Computed values

Compound	Space group	Theory	Result
ScCoAl	Amm2, No. 38	r2SCAN meta-GGA	density ρ 4.66 g/cm3; energy relative to competing phases 37 meV per atom; cohesive energy per atom 4.56 eV atom⁻¹; DOS at EF 0.58 per eV per atom
YCo₂Zn₁₀	Fmmm, No. 69	r2SCAN meta-GGA	density ρ 7.57 g/cm3; energy relative to competing phases 30 meV per atom; cohesive energy per atom 2.37 eV atom⁻¹; DOS at EF 0.32 per eV per atom
Ti₆Rh₇Al₁₆	Fm3̄m, No. 225	DFT (PBEsol)	density ρ 5.51 g/cm3; DOS at EF 0.59 per eV per atom
Sr₂CeNb₂N₆	I4/mmm, No. 139	r2SCAN meta-GGA	density ρ 5.92 g/cm3; energy relative to competing phases -80 meV per atom; cohesive energy per atom 5.92 eV atom⁻¹